DFT results

Calculations on the interface of In$_{0.875}$Ga$_{0.125}$As$_{0.1875}$P$_{0.8125}$ with In$_{0.625}$Ga$_{0.375}$As$_{0.8125}$P$_{0.1875}$, pseudomorphic on InP(001) with HSE06 + spin-orbit coupling yield a barrier height for electrons going from the first layer to the second layer of -0.207 eV, a barrier height for holes going from the first layer to the second layer of -0.253 eV, a calculated energy gap of the first layer of 1.185 eV and a calculated energy gap of the second layer of 0.725 eV.
With HSE06 + spin-orbit coupling, we obtain for In0.8125Al0.1875As0.5P0.5/InAs0.5625P0.4375 on InP(001) a barrier height for electrons going from the first layer to the second layer of -0.286 eV, a barrier height for holes going from the first layer to the second layer of -0.193 eV, a calculated energy gap of the first layer of 1.245 eV and a calculated energy gap of the second layer of 0.767 eV.